{"formula": "CsHgVF6", "sg": "Imma, orthorhombic", "xc": "PBE+U", "magnetization M [μ_B/atom]": 0.0}
{"formula": "CaRuO2Se", "sg": "P4/mmm, tetragonal", "xc": "DFT (PBEsol)", "remark": "doubtful", "magnetization M [μ_B/atom]": 0.1}
{"formula": "TlInV2O8", "sg": "P-1, triclinic", "xc": "PBE+U", "magnetization M [μ_B/atom]": 0.0}
{"formula": "Co", "sg": "Fm-3m", "case": "spins ferromagnetic", "xc": "r2SCAN meta-GGA", "magnetization M [μ_B/atom]": 1.8, "expt.": "Co (fcc, Fm-3m): saturation moment per atom = 1.7 μB (approximate value)"}
{"formula": "Lu2MnGa8", "sg": "P4/mmm, tetragonal", "xc": "DFT (PBE)", "magnetization M [μ_B/atom]": 0.0}
{"formula": "AgSbVO4", "sg": "P4322", "xc": "PBE+U", "magnetization M [μ_B/atom]": 0.0}
{"formula": "MnFePdNi5", "sg": "P4/mmm, tetragonal", "case": "biaxial ε∥ = +0.8%, (100) plane", "xc": "DFT (PBEsol)", "magnetization M [μ_B/atom]": 1.2}
{"formula": "Co6PtNi", "sg": "P-6m2, hexagonal", "case": "+2% [11-20] uniaxial strain", "xc": "r2SCAN meta-GGA", "magnetization M [μ_B/atom]": 1.5}
{"formula": "WReTe4", "sg": "P-6m2, hexagonal", "xc": "rSCAN", "magnetization M [μ_B/atom]": 0.2}
{"formula": "Cu2FeSnS4", "sg": "I-42m", "case": "+3% uniaxial strain along [110]", "xc": "RPBE", "magnetization M [μ_B/atom]": 0.5}
{"formula": "VSiC2", "sg": "P3m1", "xc": "r2SCAN meta-GGA", "magnetization M [μ_B/atom]": 0.2}
{"formula": "CoCu", "sg": "P-6m2", "case": "+2.25% biaxial strain in the (10-10) plane", "xc": "r2SCAN meta-GGA", "magnetization M [μ_B/atom]": 0.9}